Relaxed structures from a DFT study of these cases:
- an As vacancy with added H near the interface of Al2O3 on Ga-terminated GaAs(001)
- an As vacancy near the interface of Al2O3 on Ga-terminated GaAs(001)

They can include metastable forms and reference structures, such as a clean host or a free molecule. Learned potentials proposed many of the starting structures, and made any amorphous part.

A periodic cell (Al56As47Ga56H3O95, charge -2), relaxed in r2SCAN:
257
Lattice="11.3358 0 0 0 11.3358 0 -0.0466 0.1965 31.2178" pbc="T T T"
Ga 8.667 8.692 0.161
Ga 2.589 8.809 0.235
Ga 8.171 2.74 0.262
O 1.723 4.06 0.259
Ga 5.804 5.486 0.32
Ga 0.142 11.239 0.317
Ga 5.277 0.46 0.497
Ga 2.864 2.889 0.996
As 9.826 4.28 1.375
As 1.273 7.137 1.466
As 7.074 7.245 1.48
As 4.116 10.038 1.703
As 9.906 10.04 1.737
As 1.345 1.308 1.919
As 6.979 1.445 1.873
As 4.38 4.424 1.95
Ga 8.47 5.718 2.919
Ga 11.225 2.941 2.99
Ga 2.702 5.82 3.036
Ga 5.619 8.578 3.001
Ga 11.306 8.509 3.051
Ga 8.459 0.021 3.196
Ga 5.709 2.943 3.332
Ga 2.795 11.319 3.301
As 1.34 4.317 4.437
As 9.864 7.096 4.439
As 9.858 1.532 4.5
As 4.175 7.196 4.452
As 7.014 9.924 4.516
As 4.217 1.476 4.608
As 7.147 4.405 4.564
As 1.335 9.89 4.58
Ga 11.268 0.063 5.915
Ga 2.747 2.911 5.938
Ga 11.281 5.71 5.901
Ga 5.599 5.769 5.898
Ga 8.454 8.504 5.911
Ga 8.486 2.916 5.975
Ga 2.796 8.534 5.976
Ga 5.64 11.369 5.978
As 1.352 1.459 7.341
As 7.058 1.474 7.347
As 4.201 4.325 7.313
As 1.367 7.105 7.341
As 7.02 7.136 7.347
As 9.861 9.96 7.311
As 9.899 4.311 7.366
As 4.213 9.954 7.364
Ga 5.606 2.881 8.748
Ga 11.283 2.872 8.785
Ga 2.795 5.714 8.775
Ga 8.435 5.701 8.768
Ga 5.624 8.549 8.803
Ga 11.288 8.547 8.753
Ga 2.781 11.362 8.766
Ga 8.476 11.385 8.766
As 4.203 1.443 10.147
As 9.854 7.131 10.144
As 9.873 1.455 10.201
As 1.378 4.285 10.153
As 7.024 4.274 10.173
As 4.198 7.131 10.2
As 1.382 9.936 10.18
As 7.062 9.98 10.166
Ga 2.763 2.833 11.561
Ga 8.426 2.864 11.639
Ga 5.617 5.699 11.611
Ga 11.284 5.711 11.555
Ga 8.463 8.553 11.597
Ga -0.015 11.368 11.606
Ga 5.645 11.387 11.591
Ga 2.781 8.523 11.676
As 4.149 4.243 12.944
As 1.383 1.457 13.025
As 9.903 4.289 12.973
As 1.33 7.053 13.031
As 7.05 7.123 12.978
As 9.945 9.92 12.983
As 4.259 9.981 13.008
As 7.007 1.451 13.069
Ga 2.907 0.12 14.435
Ga 2.581 5.419 14.424
Ga 8.614 5.819 14.391
Ga 5.59 8.472 14.441
Ga 8.503 11.302 14.373
Ga 5.508 2.905 14.457
Ga 11.296 2.903 14.461
Ga 11.291 8.482 14.521
H 7.672 10.301 15.27
As 7.024 4.441 15.616
As 4.024 6.933 15.575
As 1.604 9.913 15.746
As 9.854 1.409 15.788
As 9.579 7.444 15.93
As 4.165 1.543 16.027
As 1.103 4.338 16.028
Ga 6.487 9.178 16.587
Ga 8.152 2.774 16.9
Ga 5.69 5.967 17.013
Ga 0.189 11.413 16.989
Ga 2.842 8.213 17.239
Ga 5.802 0.144 17.362
Ga 2.275 2.727 17.52
Ga 10.953 6.52 17.73
O 6.468 7.605 17.727
O 6.907 1.696 17.936
O 1.165 7.703 17.93
O 1.211 1.257 18.164
H 5.08 5.106 18.168
O 8.592 3.613 18.474
O 11.075 10.438 18.495
O 4.123 8.43 18.611
O 4.55 11.162 18.783
O 11.141 5.036 18.862
O 2.751 3.773 19.075
O 10.273 7.661 19.138
Al 0.424 8.876 19.081
O 1.975 10.01 19.427
Al 7.431 2.429 19.523
Al 5.941 7.801 19.466
Al 0.956 0.128 19.597
Al 9.878 3.905 19.695
Al 3.661 9.695 19.78
Al 1.216 4.758 19.998
Al 4.312 3.727 20.106
O 6.228 3.788 20.066
O 7.531 6.991 20.084
Al 5.169 0.575 20.191
O 0.211 3.161 20.327
O 1.917 6.494 20.33
O 6.879 0.673 20.352
O 8.966 2.381 20.447
O 5.22 6.351 20.351
Al 9.107 7.62 20.45
O 6.097 9.318 20.497
Al 6.976 5.4 20.696
O 4.348 2.055 20.755
O 10.841 11.377 20.813
O 8.955 5 20.85
O 0.287 8.767 20.895
O 1.794 0.983 21.028
Al 3.576 6.636 20.998
O 8.84 9.33 20.995
O 3.726 8.431 21.174
Al 7.405 10.432 21.199
O 3.429 4.691 21.3
O 4.161 10.897 21.285
Al 9.68 1.191 21.401
Al 0.624 7.08 21.479
O 0.299 5.263 21.645
Al 10.44 9.85 21.629
Al 0.849 2.309 21.688
Al 3.32 1.108 21.868
O 9.974 7.165 22.059
Al 4.979 9.298 22.187
O 8.591 0.182 22.252
Al 9.95 5.29 22.361
O 6.735 5.279 22.484
O 10.74 1.901 22.657
O 2.15 2.83 22.808
O 6.482 10.33 22.847
O 3.573 6.524 22.94
Al 3.061 4.522 23.03
O 6.013 7.903 23.04
O 1.082 7.613 23.133
O 6.682 2.138 23.241
O 9 3.892 23.31
Al 5.406 6.218 23.334
Al 7.208 3.85 23.447
O 10.724 9.708 23.4
O 3.972 0.882 23.505
O 3.716 9.406 23.642
Al 7.641 0.359 23.749
O 4.682 4.337 23.681
Al 10.666 7.622 23.836
Al 2.695 7.889 23.8
Al 9.822 2.517 24.03
O 10.61 5.825 24.027
Al 7.105 8.906 24.077
O 1.492 0.732 24.264
Al 5.339 1.687 24.264
Al 0.378 10.718 24.494
Al 3.079 10.898 24.495
Al 1.55 2.622 24.602
O 2.069 4.48 24.566
O 8.212 10.223 24.614
O 8.781 7.838 24.68
O 8.752 1.419 24.84
O 11.167 3.116 24.979
O 6.857 4.238 25.136
O 5.317 6.297 25.097
O 1.743 9.758 25.09
O 6.401 0.533 25.204
Al 5.048 4.467 25.45
Al 10.897 4.837 25.401
O 2.375 7.218 25.513
Al 9.489 9.412 25.476
O 4.73 2.66 25.577
O 11.019 8.156 25.609
O 6.103 8.975 25.632
O 10.599 10.812 25.839
Al 2.274 5.489 26.023
O 3.977 11.401 25.98
Al 1.34 8.478 26.243
O 9.422 5.141 26.35
Al 7.787 1.174 26.406
O 2.044 2.325 26.371
Al 5.877 7.353 26.351
Al 5.646 10.546 26.368
Al 8.999 7.136 26.489
Al 3.715 1.744 26.618
Al 7.638 4.595 26.687
O 3.771 4.881 26.676
O 0.652 5.258 26.746
O 7.374 6.53 26.815
O 7.939 2.803 27.043
O 8.898 8.941 27.095
O 6.681 0.18 27.611
O 4.638 7.245 27.603
Al 10.538 11.097 27.563
O 9.075 0.698 27.813
Al 0.877 2.307 27.764
O 6.078 4.55 27.776
O 2.096 9.014 27.781
O 4.847 9.847 27.861
O 0.708 0.564 28.021
O 10.692 3.168 27.993
O 9.958 6.932 28.004
Al 10.42 5.19 28.095
O 4.359 1.696 28.239
Al 4.53 5.55 28.273
Al 9.031 2.663 28.43
Al 3.762 8.548 28.399
O 11.016 9.715 28.526
O 8.66 4.52 28.769
Al 9.664 8.56 28.762
Al 4.846 11.329 28.771
Al 1.432 10.359 28.918
O 1.87 2.84 29.121
O 3.082 5.364 29.173
Al 7.705 11.465 29.21
Al 6.978 4.862 29.278
O 3.031 11.295 29.293
Al 3.141 1.72 29.545
O 0.127 5.356 29.578
O 5.72 6.042 29.727
O 8.428 9.845 29.712
Al 1.731 4.571 29.805
O 8.299 1.852 29.879
O 3.546 8.468 30.08
O 6.024 11.456 30.086
H 10.788 0.943 30.399
O 9.793 7.728 30.47
O 1.191 10.133 30.704
O 6.9 4.202 30.907
O 3.946 1.96 31.069
Ga 10.866 6.26 31.135

A periodic cell (Al56As47Ga56H3O95), relaxed in r2SCAN:
257
Lattice="11.3358 0 0 0 11.3358 0 -0.0466 0.1965 31.2178" pbc="T T T"
O 1.716 4.077 0.247
Ga 8.641 8.682 0.158
Ga 2.553 8.807 0.242
Ga 8.145 2.725 0.266
Ga 5.769 5.484 0.335
Ga 0.104 11.238 0.316
Ga 5.247 0.457 0.494
Ga 2.837 2.891 0.99
As 9.792 4.275 1.382
As 1.236 7.136 1.474
As 7.04 7.249 1.482
As 4.079 10.042 1.706
As 9.866 10.04 1.739
As 1.309 1.317 1.912
As 6.941 1.442 1.877
As 4.343 4.425 1.964
Ga 8.432 5.719 2.917
Ga 11.19 2.944 2.994
Ga 2.665 5.825 3.044
Ga 5.582 8.586 3.002
Ga 11.266 8.512 3.054
Ga 8.416 11.353 3.201
Ga 5.672 2.943 3.337
Ga 2.753 11.328 3.297
As 1.297 4.327 4.448
As 9.819 7.1 4.444
As 9.811 1.538 4.502
As 4.136 7.212 4.46
As 6.963 9.931 4.535
As 4.17 1.485 4.614
As 7.106 4.413 4.568
As 1.29 9.903 4.582
Ga 11.217 0.073 5.909
Ga 2.701 2.921 5.94
Ga 11.236 5.722 5.906
Ga 5.559 5.783 5.893
Ga 8.406 8.503 5.913
Ga 5.583 0.048 5.99
Ga 8.441 2.925 5.974
Ga 2.754 8.556 5.975
As 1.286 1.478 7.346
As 4.155 4.348 7.31
As 1.323 7.13 7.345
As 9.812 9.966 7.31
As 7.006 1.493 7.357
As 9.85 4.318 7.376
As 6.971 7.14 7.368
As 4.142 9.985 7.393
Ga 5.554 2.915 8.741
Ga 11.245 8.571 8.748
Ga 8.416 11.381 8.748
Ga 2.69 0.062 8.786
Ga 11.224 2.881 8.798
Ga 2.748 5.736 8.762
Ga 8.394 5.702 8.777
Ga 5.571 8.574 8.797
As 4.106 1.52 10.139
As 9.834 7.137 10.145
As 9.812 1.434 10.206
As 1.325 4.317 10.153
As 6.99 4.269 10.201
As 4.134 7.163 10.2
As 1.275 9.981 10.232
As 7.004 10 10.172
Ga 5.535 0.11 11.514
Ga 8.371 2.796 11.648
Ga 2.683 2.905 11.593
Ga 5.583 5.739 11.572
Ga 11.251 5.72 11.571
Ga 8.456 8.566 11.558
Ga 2.697 8.556 11.656
Ga 11.204 11.4 11.704
As 9.877 4.231 12.938
As 4.116 4.348 12.936
As 7.023 7.172 12.942
As 4.181 10.029 12.95
As 6.887 1.401 13.082
As 1.319 1.51 13.081
As 1.26 7.119 13.075
As 9.746 9.964 13.117
Ga 8.493 5.713 14.23
Ga 2.854 0.128 14.416
Ga 5.426 2.912 14.375
Ga 2.837 5.79 14.435
Ga 5.784 8.785 14.358
Ga 7.66 10.698 14.353
Ga 11.183 2.887 14.544
Ga 11.255 8.627 14.521
As 6.929 4.43 15.526
As 4.155 7.376 15.784
As 1.509 10.013 15.789
As 9.654 1.434 15.853
As 1.448 4.266 15.901
As 9.83 6.959 15.856
As 4.099 1.621 15.991
H 6.961 10.931 16.693
Ga 0.08 0.207 16.99
Ga 8.263 3.114 16.989
Ga 5.537 5.802 16.975
Ga 0.322 5.938 17.226
Ga 5.88 0.568 17.257
Ga 2.361 2.691 17.603
Ga 2.703 8.604 17.6
Ga 8.563 6.458 17.858
O 1.007 7.635 17.869
O 6.963 2.074 17.995
H 4.867 4.755 17.952
O 6.745 6.876 18.022
O 1.254 1.209 18.186
O 8.838 4.51 18.254
O 11.181 10.287 18.415
O 4.392 8.346 18.632
O 4.811 11.24 18.656
Al 11.164 8.573 18.819
O 0.042 5.122 18.886
O 2.814 3.85 19.027
O 9.627 7.566 19.041
O 2.375 9.959 19.167
Al 5.869 7.582 19.509
Al 1.131 11.245 19.499
Al 10.05 4.067 19.622
Al 7.334 2.357 19.683
Al 4.054 9.697 19.77
O 9.073 2.426 20.03
Al 5.12 0.745 20.111
Al 4.363 4.042 20.091
Al 1.41 4.773 20.111
O 6.375 3.802 20.169
O 6.84 0.753 20.347
O 0.293 3.207 20.333
O 4.964 6.036 20.257
O 1.923 6.62 20.296
O 6.083 9.312 20.424
O 7.364 6.943 20.459
O 0.047 8.65 20.616
O 4.339 2.22 20.703
Al 8.927 7.665 20.689
O 10.858 11.374 20.661
O 9.042 4.952 20.898
Al 7.204 5.238 20.87
O 1.844 0.864 20.979
O 8.781 9.391 21.048
Al 3.502 6.697 21.051
Al 9.703 1.252 21.184
O 3.852 8.441 21.167
Al 7.341 10.48 21.176
O 4.243 10.987 21.193
O 3.087 4.663 21.283
Al 0.627 7.114 21.419
Al 10.438 9.895 21.538
Al 0.884 2.207 21.611
O 0.309 5.336 21.631
Al 3.35 1.188 21.844
O 8.565 0.333 22.119
O 9.901 7.162 22.133
Al 5.026 9.29 22.247
Al 10.018 5.275 22.421
O 10.715 1.906 22.518
O 6.772 5.242 22.581
O 2.161 2.724 22.782
O 6.495 10.347 22.814
O 3.559 6.56 22.927
Al 2.99 4.473 23.035
O 1.072 7.694 23.042
O 6.044 7.888 23.042
O 6.679 2.135 23.25
O 9.022 3.873 23.324
O 10.789 9.765 23.267
Al 5.388 6.204 23.351
O 3.996 0.852 23.463
Al 7.236 3.815 23.54
O 4.636 4.374 23.63
O 3.743 9.408 23.617
Al 7.682 0.348 23.702
Al 10.675 7.609 23.834
Al 2.667 7.922 23.812
Al 9.843 2.449 23.959
O 10.672 5.813 24.049
Al 7.154 8.85 24.097
O 1.494 0.696 24.261
Al 5.352 1.619 24.273
O 8.284 10.183 24.503
Al 0.386 10.677 24.465
Al 3.089 10.896 24.465
Al 1.542 2.563 24.599
O 2.034 4.424 24.551
O 8.766 7.799 24.701
O 8.77 1.385 24.804
O 11.158 3.063 24.931
O 1.772 9.703 25.026
O 5.293 6.293 25.099
O 6.44 0.483 25.184
O 6.816 4.222 25.179
Al 5.009 4.453 25.425
Al 10.858 4.773 25.41
O 4.695 2.642 25.524
O 2.321 7.18 25.482
Al 9.484 9.386 25.505
O 11.026 8.2 25.552
O 6.133 8.96 25.63
O 10.609 10.785 25.819
O 3.995 11.397 25.942
Al 2.235 5.451 26.016
Al 1.336 8.472 26.235
O 9.382 5.123 26.331
Al 7.8 1.141 26.397
O 2.028 2.299 26.366
Al 5.854 7.341 26.361
Al 5.652 10.527 26.376
Al 8.946 7.096 26.504
Al 3.706 1.733 26.607
O 3.743 4.855 26.649
Al 7.603 4.562 26.739
O 0.621 5.207 26.737
O 7.331 6.503 26.845
O 7.921 2.769 27.025
O 8.868 8.916 27.092
Al 10.541 11.089 27.55
O 4.604 7.231 27.593
O 6.688 11.488 27.597
O 9.079 0.685 27.789
Al 0.858 2.298 27.766
O 6.03 4.515 27.798
O 2.082 9.015 27.761
O 4.822 9.833 27.848
O 0.701 0.554 28.018
O 10.663 3.155 27.981
O 9.95 6.918 27.982
Al 10.389 5.17 28.096
O 4.34 1.671 28.226
Al 4.489 5.533 28.267
Al 9.005 2.634 28.42
Al 3.737 8.532 28.399
O 11.002 9.696 28.503
O 8.601 4.506 28.726
Al 9.648 8.547 28.765
Al 4.803 11.302 28.783
Al 1.413 10.347 28.925
O 1.852 2.839 29.113
O 3.003 5.395 29.107
Al 7.676 11.446 29.213
Al 6.926 4.843 29.294
O 3.006 11.287 29.299
Al 3.121 1.716 29.54
O 0.076 5.334 29.582
O 5.657 6.015 29.737
O 8.412 9.833 29.704
Al 1.695 4.574 29.792
O 8.269 1.836 29.869
O 3.506 8.482 30.076
O 5.995 11.439 30.081
H 10.752 0.933 30.389
O 9.763 7.713 30.461
O 1.154 10.128 30.705
O 6.884 4.205 30.925
O 3.924 1.964 31.061
Ga 10.836 6.247 31.143

A periodic cell (Al56As47Ga56H3O95, charge -2), relaxed in r2SCAN:
257
Lattice="11.3358 0 0 0 11.3358 0 -0.0466 0.1965 31.2178" pbc="T T T"
O 1.732 4.09 0.249
Ga 8.662 8.704 0.166
Ga 2.562 8.827 0.232
Ga 8.161 2.751 0.265
Ga 5.792 5.507 0.336
Ga 0.127 11.262 0.313
Ga 5.266 0.477 0.494
Ga 2.864 2.912 0.989
As 9.819 4.291 1.374
As 1.265 7.152 1.464
As 7.074 7.262 1.478
As 4.104 10.054 1.69
As 9.904 10.058 1.732
As 1.346 1.329 1.905
As 6.971 1.457 1.868
As 4.375 4.44 1.959
Ga 8.473 5.736 2.923
Ga 11.23 2.961 2.988
Ga 2.703 5.846 3.041
Ga 5.621 8.606 2.993
Ga 11.31 8.533 3.054
Ga 8.46 0.041 3.192
Ga 5.713 2.962 3.337
Ga 2.797 11.344 3.296
As 1.345 4.34 4.43
As 9.871 7.116 4.434
As 4.186 7.224 4.442
As 9.863 1.554 4.489
As 7.018 9.947 4.506
As 4.221 1.498 4.605
As 7.154 4.425 4.563
As 1.344 9.915 4.577
Ga 11.276 0.091 5.911
Ga 2.757 2.943 5.935
Ga 11.297 5.739 5.901
Ga 5.615 5.804 5.894
Ga 8.466 8.532 5.903
Ga 5.653 0.063 5.976
Ga 8.5 2.937 5.975
Ga 2.821 8.569 5.973
As 1.362 1.491 7.332
As 7.074 1.498 7.344
As 4.217 4.361 7.3
As 1.395 7.137 7.33
As 7.037 7.171 7.341
As 9.877 9.982 7.3
As 9.917 4.335 7.357
As 4.233 9.989 7.365
Ga 5.63 2.928 8.739
Ga -0.003 8.591 8.745
Ga 2.793 0.067 8.762
Ga 8.489 0.059 8.759
Ga 11.296 2.897 8.787
Ga 8.46 5.731 8.755
Ga 2.829 5.758 8.771
Ga 5.66 8.597 8.807
As 4.221 1.492 10.125
As 1.412 4.317 10.139
As 9.91 7.152 10.114
As 9.89 1.462 10.189
As 7.053 4.315 10.16
As 4.226 7.183 10.198
As 1.406 9.985 10.19
As 7.098 10.004 10.186
Ga -0.005 5.742 11.543
Ga 5.648 0.108 11.579
Ga 8.41 2.838 11.61
Ga 2.792 2.879 11.557
Ga 5.686 5.781 11.599
Ga 8.55 8.554 11.588
Ga 11.317 11.39 11.636
Ga 2.857 8.618 11.685
As 4.19 4.323 12.906
As 9.953 4.251 12.903
As 1.403 1.509 13.035
As 1.376 7.117 13.021
As 7.067 7.238 12.99
As 4.377 9.991 13.043
As 9.879 10.017 13.037
As 7.054 1.424 13.075
Ga 8.538 5.73 14.176
Ga 5.559 2.918 14.331
Ga 2.967 0.137 14.355
Ga 2.783 5.63 14.416
Ga 0.062 8.688 14.401
Ga 11.247 2.878 14.494
Ga 8.087 10.928 14.67
Ga 6.119 8.959 14.75
As 4.321 7.116 15.51
As 7.095 4.376 15.554
As 9.817 1.29 15.72
As 9.91 7.071 15.761
As 1.695 9.964 15.763
As 4.161 1.64 15.948
As 1.342 4.314 15.935
Ga 8.288 2.782 16.871
Ga 5.642 5.728 16.948
Ga 0.249 0.159 16.959
H 6.641 10.478 17.002
Ga 3.003 8.186 17.159
Ga 5.768 0.385 17.286
Ga 0.227 6.047 17.337
Ga 2.397 2.745 17.545
Ga 8.402 7.408 17.56
O 6.928 1.834 17.908
O 1.239 7.641 17.866
H 4.992 4.734 17.981
O 6.633 7.098 17.957
O 1.301 1.284 18.186
O 8.695 3.699 18.435
O 11.234 10.411 18.449
O 4.256 8.42 18.586
O 4.585 11.265 18.727
O 11.266 5.091 18.914
O 2.801 3.886 19.011
O 9.476 7.599 18.979
Al 0.716 8.926 18.982
Al 7.497 2.477 19.48
Al 5.77 7.634 19.52
O 2.107 10.002 19.488
Al 1.034 0.137 19.589
Al 9.992 3.916 19.663
Al 3.871 9.761 19.73
Al 5.155 0.767 20.12
O 6.343 3.807 20.092
Al 4.346 4.055 20.075
Al 1.356 4.746 20.098
O 4.854 6.058 20.186
O 6.869 0.735 20.303
O 1.824 6.604 20.31
O 9.053 2.367 20.358
O 0.278 3.175 20.352
O 6.036 9.317 20.432
O 7.249 6.937 20.467
Al 8.85 7.636 20.596
O 0.051 8.61 20.621
O 4.333 2.232 20.724
Al 7.18 5.221 20.818
O 10.846 11.345 20.766
O 9.001 4.956 20.87
O 1.807 0.976 21.047
Al 3.421 6.691 21.03
O 3.797 8.437 21.117
O 8.731 9.356 21.064
Al 7.315 10.488 21.165
O 4.222 10.998 21.218
O 3.044 4.663 21.286
Al 9.682 1.167 21.365
Al 0.514 7.058 21.439
Al 10.4 9.808 21.517
Al 0.847 2.286 21.714
O 0.279 5.267 21.688
Al 3.359 1.189 21.826
O 9.887 7.148 22.071
O 8.525 0.246 22.217
Al 4.972 9.313 22.183
Al 9.957 5.264 22.406
O 6.706 5.218 22.54
O 10.719 1.871 22.646
O 6.443 10.334 22.83
O 2.1 2.804 22.87
O 3.503 6.568 22.915
Al 2.918 4.523 23.047
O 5.977 7.893 23.027
O 1.016 7.667 23.052
O 6.637 2.129 23.257
O 8.982 3.872 23.328
Al 5.344 6.21 23.322
O 10.72 9.713 23.283
O 3.939 0.883 23.474
Al 7.194 3.81 23.508
O 4.57 4.387 23.634
O 3.677 9.426 23.581
Al 7.614 0.356 23.735
Al 10.612 7.634 23.825
Al 2.613 7.937 23.795
Al 9.801 2.479 24.025
O 10.59 5.836 24.045
Al 7.077 8.893 24.059
O 1.449 0.711 24.288
Al 5.298 1.648 24.271
Al 0.333 10.687 24.439
Al 3.036 10.91 24.453
Al 1.5 2.599 24.632
O 1.971 4.492 24.592
O 8.197 10.208 24.57
O 8.738 7.827 24.676
O 8.716 1.404 24.836
O 11.119 3.097 24.991
O 1.714 9.709 25.008
O 5.267 6.299 25.079
O 6.374 0.514 25.201
O 6.781 4.222 25.159
Al 4.97 4.471 25.408
Al 10.858 4.824 25.412
O 4.653 2.662 25.531
O 2.305 7.213 25.491
Al 9.433 9.399 25.496
O 10.977 8.185 25.574
O 6.071 8.973 25.613
O 10.569 10.791 25.805
O 3.941 11.4 25.943
Al 2.218 5.496 26.046
Al 1.293 8.489 26.229
O 9.367 5.138 26.336
Al 5.83 7.351 26.333
Al 7.759 1.161 26.41
O 2.004 2.325 26.384
Al 5.612 10.541 26.363
Al 8.939 7.111 26.492
Al 3.675 1.736 26.607
Al 7.579 4.581 26.709
O 3.73 4.883 26.658
O 0.596 5.261 26.765
O 7.314 6.517 26.81
O 7.899 2.792 27.036
O 8.839 8.924 27.094
Al 10.516 11.098 27.535
O 4.598 7.247 27.586
O 6.66 11.501 27.601
O 2.064 9.034 27.748
O 9.054 0.694 27.79
Al 0.84 2.309 27.78
O 6.031 4.537 27.799
O 4.804 9.852 27.845
O 0.678 0.564 28.008
O 10.653 3.169 27.995
O 9.917 6.931 27.992
Al 10.38 5.191 28.103
O 4.333 1.689 28.219
Al 4.493 5.554 28.269
Al 8.992 2.662 28.425
Al 3.721 8.55 28.381
O 10.987 9.707 28.488
O 8.609 4.523 28.747
Al 9.63 8.561 28.761
Al 4.808 11.323 28.775
Al 1.4 10.363 28.912
O 1.844 2.849 29.121
O 3.009 5.404 29.113
Al 7.676 11.462 29.211
Al 6.933 4.864 29.292
O 2.997 11.307 29.286
Al 3.121 1.732 29.54
O 0.083 5.355 29.582
O 5.668 6.039 29.734
O 8.411 9.85 29.705
Al 1.697 4.589 29.796
O 8.268 1.851 29.868
O 3.499 8.491 30.057
O 5.997 11.454 30.075
H 10.777 0.965 30.388
O 9.778 7.737 30.46
O 1.155 10.139 30.689
O 6.89 4.22 30.919
O 3.944 1.983 31.048
Ga 10.849 6.272 31.147
